First-principles data

| crystal | case | theory | remark | ¹⁷O quadrupolar coupling constant C_Q [MHz] |
|---|---|---|---|---|
| amorphous InGaZnO4 of low density (4.75 g/cm³) | O atom (bonded to 1 In, 1 Ga and 1 Zn; 3.52 Å from the defect) at an O vacancy holding two H (charge 0; as two H on metals; the missing O was bonded to 2 In, 1 Ga and 1 Zn; nearest metals Zn at 2.0 Å, Ga at 2.4 Å, In at 2.5 Å, In at 2.5 Å and Ga at 3.3 Å) | LAK on r2SCAN geometries | such values missed their lab check; a learned potential made the glass | 4.20 |